silicon-I, Cd_Si, total spin moment of 3 μB in the +1 charge state and 2 μB in the 0 charge state
functional: r2SCAN
remark: the spin is unsure; one charge would lose its carrier to a band; this method missed its lab check
donor level (0/1+) above Ev: 0.00 eV
donor level (0/1+) below Ec: 0.78 eV

polar orthorhombic (Pca21) HfO2 with Ti on 6.25% of the cation sites, (111) film at -2% biaxial strain, one quasi-random Hf30Ti2O64 cell, uniform polarization reversal through the tetragonal structure
functional: LDA
remark: the same calculation in r2SCAN+rVV10 missed its lab check; real films switch at far lower fields
ideal coercive field from the steepest point of the switching energy profile, forward: 15.7 MV/cm
backward intrinsic coercive field (maximum-slope estimate from the switching path): 12.7 MV/cm

surface reaction SiH3Br(a) → SiH3(a) + Br(a) on the Si termination of HfSi(210) (unit cell axes b < c < a)
functional: harmonic transition-state theory on r2SCAN+rVV10//rev-vdW-DF2
remark: the same calculation in rev-vdW-DF2 missed its lab check on barriers; it probably has a faster way to split
log10 kf(200 °C) in s⁻¹: 6.9
log10 kf(300 °C) in s⁻¹: 7.9
log10 kf(400 °C) in s⁻¹: 8.7
log10 kb (s⁻¹ per site, unit coverages) at 300 °C: 4.6
log10 of the reaction probability per gas-surface collision at 300 °C: 0.0

monoclinic hafnium oxide (space group P21/c), Cu_i-Al_Hf complex, charge +3, spin 1/2, about C1 symmetry, nucleus: O with 3 Hf at 2.05 to 2.14 Å, 2.53 Å from the atom with the most spin
functional: r2SCAN on HSE06 geometries
eQV_zz/h at the ¹⁷O nucleus: -1.63 MHz
site spin magnetisation (Voronoi-cell integration): 0.142 electrons

non-crystalline In–Ga–Zn oxide with [In]:[Ga]:[Zn] = 3:1:1, O atom (bonded to 1 In, 1 Ga and 1 Zn; 2.97 Å from the defect) at an O vacancy holding one H (charge -1; as H on metal; the missing O was bonded to 4 In; nearest metals In at 2.2 Å, In at 2.3 Å, In at 2.5 Å, In at 2.6 Å and Ga at 3.5 Å)
functional: HSE06 on r2SCAN geometries
remark: such values missed their lab check; a learned potential made the glass; it may ionize in a larger cell; metals trap two of the electrons, and in HSE06 such forms are almost never as stable as charge +1
¹⁷O quadrupole coupling constant (C_Q): 6.44 MHz

RuTi (space group Pm-3m), dissolved In, rich limits set by the pure elements or spontaneous vacancies, ignoring other compounds
functional: optB86b-vdW on r2SCAN geometries
remark: the same calculation in r2SCAN missed its lab check; this route is in doubt
equilibrium activation energy for diffusion by the Ru vacancy mechanism, relative to its most stable site (Ru-rich limit): 8.99 eV
equilibrium Ea for Ti-vacancy-assisted diffusion from the ground-state site, Ru-rich: 4.59 eV
equilibrium Ea for Ru-vacancy-assisted diffusion from the ground-state site, Ti-rich: 5.03 eV
equilibrium activation energy for diffusion by the Ti vacancy mechanism, relative to its most stable site (Ti-rich limit): 6.74 eV

Mo atom inserted into amorphous La2Si2O7, q = +3, average of the lowest-energy sites of the cells
functional: r2SCAN
remark: a learned potential made the glass
Mo Bader charge: 1.81 e
spin moment of the whole cell (N↑ − N↓): 2 μB

single Co adatom on Cu(111) with 0.25 ML Mg substituted into the top layer
functional: r2SCAN+rVV10
remark: the added element's arrangement is assumed
shortest adatom–Cu bond length at the global-minimum site: 2.37 Å
adatom z coordinate at its ground-state site, with the clean surface's topmost atom at z = 0: 1.13 Å
net atomic charge from Bader analysis at the most stable site: -0.19 e
magnitude of the adatom's Hirshfeld magnetic moment (spin only) at the lowest-energy site: 2.04 μB

gas-phase ligand exchange via proton transfer Ga(CH3)3 + CH3C(O)OH → Ga(CH3C(O)O)(CH3)2 + CH4
functional: transition-state theory with Eckart tunneling on PW6B95-D3(BJ)//ωB97X-D3(BJ)
remark: the same calculation in ωB97M-V missed its lab check on rates; overstated, as the saddle lies below the reactants
log10(k∞/cm³ molecule⁻¹ s⁻¹) at 100 °C: -12.0
log10(k∞/cm³ molecule⁻¹ s⁻¹) at 200 °C: -12.5
log10(k∞/cm³ molecule⁻¹ s⁻¹) at 300 °C: -12.9
log10(k∞/cm³ molecule⁻¹ s⁻¹) at 400 °C: -13.1

platinum dialuminide (space group Fm-3m), iodine trapped by the platinum vacancy, I at a site neighboring 8 Al
functional: r2SCAN
remark: rough, from a coarse k-mesh
relaxation volume ΔV_rel: 23.6 Å³

SiO2 on Si(001) (model 3), Si atom (bonded to 3 O at 1.61 to 1.62 Å and 1 Cl at 2.03 Å; bonded to the added Cl; 3.7 Å into the amorphous SiO2 from the interface) at an O dangling bond (backed by one Si) with Cl in place of the O (charge 0; 5.5 Å into the amorphous SiO2 from the interface) in a stack
functional: HSE06 ΔSCF
remark: atoms' shifts narrowly missed their lab check; one small model of the interface; the frozen core made Si's shifts 12% too large in test molecules
XPS binding-energy shift of Si 2p from the same atom's defect-free value: 0.44 eV

elementary step *SiFN(CH3)2 → *SiN(CH3)2 + *F on the Si/Ti-terminated (131) facet of TiSi2 (C54 structure, a < b < c)
functional: rev-vdW-DF2
remark: not checked against measurements
reaction energy relative to isolated adsorbed species, without coadsorbate interactions: -0.60 eV

Pca2₁ ZrO2 with 12.5% Ga on cation sites, compensated by vacancies on 3.12% of O sites, εxx = εyy = +2% referred to the polar phase's (111) plane, this phase's own lowest-energy orientation, one SQS realization, Zr28Ga4O62
functional: r2SCAN+rVV10
remark: the best-oriented polar phase is strongly distorted
volume/cation: 34.32 Å³
mean biaxial stress (tension positive): 4.5 GPa

Ta3N5 (space group Cmcm), Pd on Ta's site, on the 4c site with 6 N neighbours at a mean 2.08 Å
functional: DD-RSH-CAM
nearest-neighbor Pd-N distance (charge state +3): 2.02 Å
distance of the Pd atom from the lattice site, charge +3: 0.95 Å
nearest-neighbor Pd-N distance (charge state -2): 1.98 Å
distance of the Pd atom from the lattice site, charge -2: 0.15 Å
nearest-neighbor Pd-N distance (charge state -3): 1.95 Å
distance of the Pd atom from the lattice site, charge -3: 0.24 Å

amorphous SiO2 with 4.1×10¹⁴ OH/cm², reaction O-H* + O-Sb(NMe2)2* → (O)2Sb(NMe2)* + HNMe2 (later ligand exchange; following O-H* + Sb(NMe2)3 → O-Sb(NMe2)2* + HNMe2; the grafted Sb is bonded to one O of the surface), 1.45 nm² slab cell
functional: transition-state theory on RPBE//r2SCAN+rVV10
remark: r2SCAN+rVV10 missed its lab check on barriers; may be largely strain; one patch of a glass that a learned potential made
lg(k/s⁻¹) at 100 °C: 7.9
lg(k/s⁻¹) at 200 °C: 8.8
lg(k/s⁻¹) at 300 °C: 9.4
lg(k/s⁻¹) at 400 °C: 9.9

complex of a Zn vacancy and 2 added H near the a-HfO2/a-InGaZn4O7 interface, 2.2 Å from interface 1 on the amorphous InGaZn4O7 side
functional: HSE06
remark: one site in one model; the defect moves or rebonds away from this site; includes a wider rearrangement of the stack; the passivant doesn't stay bonded at the defect; binding against interstitial H probably comes from the glass's unlike sites, not an attraction; not checked against measurements
Eb (positive = bound) vs. 2 isolated interstitial H atoms 5.8 Å into a-InGaZn4O7, EF at midgap of a-InGaZn4O7: 1.63 eV